Calculated properties

Cd2InNaS4 in Cm, no. 8 | r2SCAN | median of the energy distribution of optical transitions 6.230 eV
Sn3Si2 in R-3m | GFN1-xTB (tight binding) | V/N 28.6 A^3/atom
Sn2Te in P6_3/mmc, no. 194 | LDA (VWN) (remark: doubtful) | density of states within about 0.2 eV of the Fermi energy 0.610 states/eV per atom
Co4NbRh in F-43m, no. 216, tetrahedral magnetic structure | LDA | density of states within about 0.2 eV of the Fermi energy 2.221 states/eV per atom | largest on-site spin moment 0.004 Bohr magnetons | energy relative to the state initialized with parallel spins 69.11 meV per Co atom